r²SCAN gives Pd on Pb's site in Pb2ZrTiO6 [R3m] (on the 3a site with 9 O neighbours at a mean 2.77 Å) a Bader charge of the Pd atom in charge state 0 of 0.80 e, a Bader charge of the Pd atom in charge state -1 of 0.49 e and a Bader charge of the Pd atom in charge state -2 of 0.11 e.

RPBE//rev-vdW-DF2 gives the surface dissociation step HfNF2* + * → HfNF* + F* on Hf/N-terminated HfN(100) (remark: this method puts whole depositions too far uphill) a reaction energy with each species adsorbed separately of 0.17 eV.

r²SCAN gives Na migration by the vacancy mechanism in MoC [P-6m2] (on Mo's site, paired with a vacancy of Mo) a Bader charge on Na at the saddle point of 0.76 e, a transition-state sodium magnetic moment of 0 Bohr magnetons, a relaxation volume at the saddle point of 1.1 Å³, a shortest Na-C interatomic distance at the saddle point of 2.22 Å and a shortest Na-Mo interatomic distance at the saddle point of 2.48 Å.

r²SCAN predicts that the 12 Zn atoms in amorphous phase of In-Ga-Zn-O with 4:1:1 cation stoichiometry (defect-free, quenched sample 5) (remark: not checked against measurements; a learned potential made the glass) has an initial-state contribution to the zinc 1s binding-energy shift, averaged over the 6 atoms bonded to 4 O and referenced to the average of all zinc atoms of 0.07 eV and an initial-state contribution to the zinc 1s binding-energy shift, averaged over the 6 atoms bonded to 5 O and referenced to the average of all zinc atoms of -0.07 eV.

r²SCAN gives an ordered alloy with calcium at a site fraction x = 1/16 on the tungsten sublattice of tungsten [Im-3m] (neutral W15Ca cell of symmetry Pm-3m, in tension along [100], other stresses relaxed) a length of the most stretched W–W bond at 0% tensile strain of 3.239 Å, a length of the most stretched W–W bond at 1% tensile strain of 3.276 Å, a length of the most stretched W–W bond at 2.5% tensile strain of 3.332 Å, a length of the most stretched W–W bond at 5% tensile strain of 3.425 Å, a length of the most stretched W–W bond at 7.5% tensile strain of 3.521 Å and a length of the most stretched W–W bond at 10% tensile strain of 3.624 Å.

rev-vdW-DF2 predicts that the band of the torsion of OH bonded to Si (one mode per cell) at the reacting site before the step O-H* + O-Ru(EtCp)* → (O)2Ru* + EtCpH (earlier: Ru(EtCp)(dmpd) binds at O-H and loses dmpd as Hdmpd; dmpd = 2,4-dimethylpentadienyl) on amorphous SiO2 with 4.1 OH per nm² (1.5 nm² cell) (remark: such values missed their lab check in r2SCAN+rVV10; one small patch, and a learned potential made the glass) has a harmonic frequency of 928 cm⁻¹.

optB86b-vdW on r2SCAN geometries gives Zn diffusion by exchange with a vacancy in cubic niobium carbide [Fm-3m] (on C's site, paired with a vacancy of C) (remark: not checked against measurements; activation energies built on it missed their lab check) a migration barrier in all three dimensions of 2.70 eV and an E_saddle,max (solute hops) − E_min (solute–vacancy pair) of 2.70 eV.

r2SCAN-D4//ωB97X-D3(BJ) gives the gas-phase protolysis WOF3I + HI → WOF2I2 + HF (remark: the same calculation in ωB97M-V missed its lab check on activation energies) an enthalpy barrier at 298 K with respect to the free reactants on the singlet potential energy surface of 40.5 kJ mol⁻¹.

optB86b-vdW on r2SCAN geometries gives Sb on Ta's site in TaC [Fm-3m] (remark: not checked against measurements) a solution energy of Sb relative to bulk Sb and bulk Ta of 6.29 eV.

HISS predicts that interstitial O near the a-Al2O3/a-InGaZnO4 interface (6.0 Å into the amorphous InGaZnO4 from interface 2, bonded to 2 O at charge +2, bonded to 1 Ga + 3 In + 1 Zn at charge -2, Fermi level at the VBM of amorphous InGaZnO4, against O2 molecules) (remark: one site in one model; not converged with the cell's size; not checked against measurements) has a defect formation energy in charge state +1 of -0.46 eV.

r²SCAN predicts that a Zn atom (bonded to 4 O; 3.56 Å from the defect) at interstitial H (charge +1; as a hydroxyl; nearest metals Ga at 2.4 Å, Zn at 2.6 Å, Zn at 2.7 Å, In at 2.7 Å and Ga at 3.0 Å) in amorphous phase of In-Ga-Zn-O with 2:1:3 cation stoichiometry (remark: such values missed their lab check; a learned potential made the glass) has a C_Q(⁶⁷Zn) of 21.2 MHz and a ηQ of 0.88.

DD-PBE0 on HSE06 geometries predicts that H at an interstitial site neighboring Ge replacing Al (H_i–Ge_Al) in aluminum nitride (charge +1, spin 1/2, about Cs symmetry, nucleus: Al with 4 N at 1.88 to 1.96 Å and 1 H at 1.99 Å, 1.99 Å from the atom with the most spin, mean of 2 alike) (remark: this charge is never the stable one; the isotropic part lacks core polarization) has an isotropic component of the aluminum-27 hyperfine interaction of -12.8 MHz and a b(²⁷Al) = (A∥ − A_iso)/2 of 1.26 MHz.

HSE06 on r2SCAN geometries predicts that an O atom (of a hydroxyl; neighbours Zn at 1.94 Å (which has 4 O), Zn at 2.14 Å (5 O), In at 2.45 Å (4 O); H at 0.977 Å; 0.98 Å from the defect) at interstitial H (charge -1; as a hydroxyl; nearest metals Zn at 2.4 Å, Zn at 2.9 Å, In at 2.9 Å, Zn at 2.9 Å and In at 3.0 Å) in amorphous In-Zn-O with In:Zn = 1:3 (remark: such values missed their lab check; a learned potential made the glass; it may ionize in a larger cell; metals trap two of the electrons, and in HSE06 such forms are almost never as stable as charge +1; includes a lasting rearrangement of the glass) has a NQCC C_Q for ¹⁷O of -5.96 MHz and a ηQ of 0.32.

RPBE//rev-vdW-DF2 gives HCOOH(a) → HCO(a) + OH(a) on Mo(110) precovered with 10.7 × 10¹⁴ CO/cm² (1.12 nm² cell) (remark: not checked against measurements) a reaction energy with each species adsorbed separately of -0.24 eV.

B2GP-PLYP-D3(BJ)//ωB97X-D3(BJ) predicts that the gas-phase dissociative ionization e⁻ + Mg(OiPr)2 → Mg(OiPr)⁺ (rearranged) + OiPr + 2 e⁻ (remark: not checked against measurements) has a thermochemical threshold at 0 K of 11.28 eV.

TASK on r2SCAN+rVV10 geometries predicts that γ-InSe (R3m) with 6.25 at.% of the Se sublattice occupied by As (1.1×10^21 cm^-3) (bulk layered crystal, periodic array of neutral dopants, site beside 3 In (in its layer's lower half, along z), at the undoped r2SCAN+rVV10 lattice, site symmetry 3m, no spin-orbit coupling) (remark: not checked against measurements; another form is close in energy, and other methods may prefer it) has a spectral weight of the unfolded band at the Fermi surface of 58 %, a relative As weight in the band's Fermi-surface states of 22 % and a fraction of the band on the replaced host atom prior to doping, at the Fermi surface of 4.5 %.

r2SCAN+rVV10 predicts that antipolar orthorhombic (Pbca) Hf0.5Zr0.5O2 with Ba on 3.12% of the cation sites and compensating vacancies on 1.56% of the O sites (clamped to the polar phase's (111) plane at 0% biaxial strain, in its own lowest orientation, one quasi-random Zr16Hf15BaO63 cell) (remark: not checked against measurements) has a calculated E_gap (counting any defect levels) of 4.40 eV.

rev-vdW-DF2//r2SCAN+rVV10 gives the reaction O-H* + ZrCl4 → O-ZrCl3* + HCl (first ligand exchange) on hydroxylated monoclinic HfO2(-111) surface with terminal and bridging OH densities of 2.3 and 2.3 nm⁻², respectively (1.31 nm² cell) (remark: r2SCAN+rVV10 missed its lab check on barriers; a lower path may exist; other bonds change too) a surface reaction barrier from the adsorbed reactant, E_act of 1.06 eV and a ΔE‡_overall, largest rise from any state to a subsequent one, desorption step included of 1.08 eV.

GGA-PBEsol gives a single W adatom on Cr-substituted Ta(110) (Cr in 1/4 of the top layer) (remark: not checked against measurements; the added element's arrangement is assumed) a hopping barrier along the easiest diffusion direction of 1.913 eV and an E_exch, barrier for swapping with a top-layer atom of 0.638 eV.

r²SCAN gives Ni replacing Y (NiY) in cubic yttrium oxide [Ia-3] (on the Y site with 6 O neighbours at a mean 2.28 Å, net spin 1 μB at charge -2 and 0 μB at charge -3, in a metastable form at charge -3) (remark: it has rearranged away from the named sites) a ΔQ (-2/-3) of 5.15 amu^½ Å and a largest single-atom relaxation between charge states -2 and -3 of 0.60 Å.

r²SCAN gives an O atom (bonded to 3 In and 1 Zn at 1.92 to 2.26 Å) in amorphous phase of In-Ga-Zn-O with 5:1:6 cation stoichiometry (defect-free, quenched sample 5) (remark: such values missed their lab check; a learned potential made the glass) a NQCC C_Q for ¹⁷O of 2.49 MHz and a ηQ of 0.33.

r2SCAN-D4//ωB97X-D3(BJ) (ωB97X-V for some structures) gives the gas-phase reaction Ru(cymene) + C6H5OH → RuH(OC6H5)(cymene) (second reactant: a molecular model of a phenolic hydroxyl; surface modeled: an oxidised carbon mask, or a resist; cymene: p-cymene) (remark: not checked against measurements; the new group bends back onto the metal, which a surface may not allow) a H(products) − H(reactants) at 298 K of -234.6 kJ mol⁻¹.

HSE06 ΔSCF on r2SCAN+rVV10 geometries gives an O atom (in C6H15O3Ti; bonded to C and Ti; one of 2 alike) of the adsorbed product of the step O-H* + Ti(OEt)4 → O-Ti(OEt)3* + EtOH on (001)-oriented anatase TiO2 after surface hydroxylation (4.7 × 10¹⁴ terminal OH groups/cm²) (coverage 0.78 per nm²) (remark: its lab check passed, but had no case like this; the real surface's full reconstruction is left out; the product may have lower forms) a binding energy Eb of the oxygen 1s level with respect to the vacuum level of the surface without adsorbates (calibrated to one measured line) of 536.76 eV and an O 1s binding energy shift relative to the substrate peak of 1.01 eV.

r²SCAN predicts that RhSi [P213] (B20 structure, in shear on (001) along [110], other stresses relaxed) (remark: this method missed its lab check) has a τ_ideal (true shear stress, first peak) of 15.7 GPa and a theoretical shear strength normalised by the shear modulus of 0.153.